Computed values

With r2SCAN+D3(BJ), we obtain for W2S3Te [P3m1] a calculated band gap Eg of 0.5 eV.

Calculations on monoclinic Nb3Ta3As3Sb2P [C2, No. 5] (at 6 GPa) with PBEsol yield a calculated band gap Eg of 0.0 eV.

Calculations on CsKSeS [P3m1] with rMS-RPBEl yield a calculated band gap Eg of 1.7 eV.

Experiment gives unstrained AlTi3 (P63/mmc) a band gap of 0 eV (metallic, no gap). Calculations on tetragonal AlTi3 [I4/mmm, No. 139] (on the lattice of Ti3In) with HISS yield a calculated band gap Eg of 0.0 eV.

Calculations on rhombohedral Lu4Ca3O9 [R32, No. 155] with HSE06 yield a calculated band gap Eg of 5.1 eV.

With HSE12, we obtain for tetragonal ZnCuAgSiSe4 [I-4, No. 82] (+1% biaxial strain in the (100) plane) a calculated band gap Eg of 1.8 eV.

With PBEsol, we obtain for hexagonal Mo3Ti3Ge2Si [P-62m, No. 189] (-2% uniaxial strain along [0001]) a calculated band gap Eg of 0.0 eV.

With PBE0, we obtain for GeSi3 [R3m] (+1.6% biaxial strain in the (0001) plane) a calculated band gap Eg of 1.6 eV.

With r2SCAN, we obtain for In6AlP4As3 [R3m] a calculated band gap Eg of 0.8 eV.

With rVV10+SOC, we obtain for trigonal Ge2NiF6 [P-3, No. 147] a calculated band gap Eg of 1.5 eV.

Calculations on tetragonal Zn3BeO4 [I-42m, No. 121] with r2SCAN yield a calculated band gap Eg of 2.1 eV.

With r2SCANh, we obtain for Ca2MgN2 [C2/m] (-0.5% biaxial strain in the (001) plane) a calculated band gap Eg of 1.2 eV.